When hexagonal BaZnSi [No. 194] (relaxed using the r2SCAN functional) is calculated with HSE06 hybrid DFT, the ρλ along the a axis at constant λ is 62.7 ×10⁻¹⁶ Ω m², the ρλ along the c axis at constant λ is 146 ×10⁻¹⁶ Ω m² and the product of bulk resistivity and electron mean free path ρ0λ (constant λ, conductivity averaged over directions) is 77.4 ×10⁻¹⁶ Ω m².

When initially bare wurtzite ZnO(10-10), after adsorbing 6.0 HF per nm² (1.34 nm² cell) is calculated with r²SCAN+rVV10 (remark: a rebuilt layer, which a real surface needn't reach), the mean net Bader charge before modification, lifted surface O atoms bonded to 2 added H atoms is -1.24 e and the ⟨q_Bader⟩ after modification, lifted surface O bonded to 2 added H is -1.23 e.

We ran HSE06 on r²SCAN geometries on glide on (110) with slip vector 1/2[1-10] in cubic SiC [No. 216] (remark: not checked against measurements) and found that its γ_usf with in-plane atomic positions held fixed and relaxation along the plane normal is 5467 mJ/m².

When SiMe3(NMe2) adsorbed on Si0.5Ge0.5(100)-(2×1), with one H on each dimer atom (non-dissociative adsorption, θ = 0.82 nm⁻²) is calculated with RPBE-D3//r²SCAN+rVV10 (remark: not checked against measurements; one random arrangement of the alloy), the energy of adsorption, negative when adsorption is favorable is -0.46 eV.

When an O atom (in C5H7O2; bonded to C, and to Si of the surface; accepting an H bond from N; one of 2 alike) of reacted acetylacetone (enol) (split into C5H7O2 (on N and Si) and H (on N)) on bare β-Si3N4(0001) (coverage 0.67 per nm²) is calculated with HSE06 ΔSCF on r²SCAN+rVV10 geometries (remark: its lab check passed, but had no case like this; the surface is metastable, as it has a lower form; other products may be lower), the O 1s XPS binding energy referred to the vacuum level of the surface before adsorption and calibrated to a single measured peak is 537.19 eV.

We ran RPBE on rescaled r²SCAN geometries on an unsupported nanowire of diameter 1.32 nm with its axis along [110], made of cubic Ag [No. 225] (23 atoms/cell, 300 K, I ∥ wire axis) (remark: not checked against measurements) and found that its G_ball is 16.7 G₀, its ballistic conductance per unit area is 0.899 ×10¹⁵ S/m², its ballistic conductance per area normalized to the bulk value is 1.04 and its conductivity relative to bulk at the same constant relaxation time is 0.964.

We ran DFT (PBEsol) on substitutional Ti on the Al sublattice paired with a single Al vacancy in orthorhombic Al2Ti [No. 65] (axes labelled so that a is shorter than b) (remark: not checked against measurements) and found that its binding energy (positive = bound) for Al vacancy and Ti on Al's site is 0.15 eV.

We ran r²SCAN+rVV10 on rock salt-type Al0.67Sc0.33N:B (4.17% of cations) (zero external stress, random alloy modelled by one Al30Sc16B2N48 SQS) and found that its average volume per cation is 18.81 Å^3.

When a free pair of neutral rhodium and cadmium atoms (collision: head-on, energy: CM frame, electronic state: lowest found) is calculated with scalar-relativistic ωB97M-V (remark: not checked against measurements), the minimum interatomic separation R_min in a collision at 1000 eV is 0.702 Å and the minimum interatomic separation R_min in a collision at 3000 eV is 0.505 Å.

When TiCp(NMe2)3 adsorbed on bare C54-TiSi2(001) (non-dissociative adsorption, θ = 0.64 nm⁻²) is calculated with r²SCAN+rVV10 (remark: not checked against measurements; the thin slab distorts; the surface is metastable, as it has a lower form), the energy of adsorption, negative when adsorption is favorable is -1.45 eV.

When the reaction O(surface) + 1/2 S2(g) → S(surface) + 1/2 O2(g) on originally bare m-ZrO2(-111) slab with 10.5 S atoms/nm² substituted on O sites (1.33 nm² surface cell) is calculated with HSE06//r²SCAN+rVV10 (remark: not checked against measurements; a rebuilt layer, which a real surface needn't reach), the average reaction energy from zero to this coverage is 2.10 eV.

When a surface O atom (bonded to 2 Hf, and to Ru of the adsorbate; 0.7 Å below the adsorbate-free surface's top heavy atom) beside the adsorbed product of the step O-H* + RuCp2 → O-Ru(C5H5)* + CpH on (-111)-oriented monoclinic HfO2 after surface hydroxylation (2.3 × 10¹⁴ terminal and 2.3 × 10¹⁴ bridging OH groups/cm²) (surface concentration Γ = 0.76 nm⁻²) is calculated with HSE06 ΔSCF on r²SCAN+rVV10 geometries (remark: its lab check passed, but had no case like this; the product may have lower forms), the O 1s XPS binding energy referred to the vacuum level of the surface before adsorption and calibrated to a single measured peak is 534.80 eV and the XPS chemical shift of O 1s from the substrate component is -0.39 eV.